DFT results

When triclinic TiHfTe₃Se (P1) is calculated with rev-vdW-DF2, the mean atomic volume is 27.3 Å^3/atom.
We ran r2SCAN on LiLuS2 (I41/amd) and found that its enthalpy of formation is -2.11 eV atom⁻¹.
We ran r2SCAN on Sb_Sc (8-fold site) in hexagonal Sc₅Ge₃ (P6₃/mcm) (on 1 of 20 sublattice sites) and found that its energy of substitution is 2.49 eV.
We ran r2SCAN+D3(BJ)-ATM on Ru substituting for Si in Ba3SiO5 (I4/mcm) (1 in 4) and found that its M_tot per cell is 2 μ_B.
We ran sX-LDA on In substituting for Cd in alpha-Cs2CdI4 (P21/m) (1 in 4) and found that its calculated largest energy gap near the Fermi level is 1.584 eV, its calculated electronic gap between occupied and empty levels is 0.693 eV, its M_tot per cell is 1 μ_B and its largest atomic spin magnetic moment is 0.347 μ_B.
We ran MACE-MPA-0 (machine-learned potential) on monoclinic Cu₃Co(010) surface (C2/m) (film 6.1 angstroms in thickness) and found that its surface energy σ is 1.67 J m⁻².
We ran LDA on the (010) surface of PbSnSSe (Cm) (6.3 Å film) and found that its E_vac − E_CBM is 4.21 eV.
When a sheet of monoclinic B₂NAs (C2) (layer count 1) is calculated with LDA, the E_vac − E_CBM is 4.25 eV.
We ran r2SCAN on orthorhombic Pd₂Y₇S₂(010) surface (Imm2) (film 7.4 angstroms in thickness) and found that its surface energy σ is 1.44 J m⁻².
We ran PBEsol on Va_Pd (q = 0) (site 1 of 2) in tetragonal Pd₆PtCr (P4/mmm) (32-atom supercell) (remark: doubtful) and found that its M_tot per cell is 8.12 μ_B.
We ran r2SCAN on Cu_Sn in orthorhombic HgSn₂PbTe₄ (Pmmm) (on 1 of 8 sublattice sites) (remark: doubtful: the cells may differ in a second way, such as a distortion that only some of them made, so their differences needn't come from the stated change) and found that its ⟨d_NN⟩ (dopant site, 6-fold coordination) is 3.111 angstrom.
When the (10-10) surface of TlBr (P63/mmc) (11.6 Å film) is calculated with sX-LDA, the VBM depth below vacuum is 5.47 eV.
We ran PBEsol on monoclinic InB₄Sb₅ (Cm) and found that its density of electronic states g(E) within roughly 0.4 eV on either side of the Fermi level is 0.157 states/eV per atom.
We ran r2SCAN on InAlGaAs2Sb (P1) and found that its compression modulus is 61 GPa.
When Cs2GeCl5I (I4mm) is calculated with HSE06, the calculated electronic band gap is 2.47 eV.
When trigonal BiRhBaO₆(112̄0) surface (P312) (film 8.1 angstroms in thickness) is calculated with r2SCAN, the net magnetization is 0.07 μ_B/atom.